Simulation summary

* NaAlO2 (sodium metaaluminate) in Pnma, #62: HSE calculated least direct gap 5.40 eV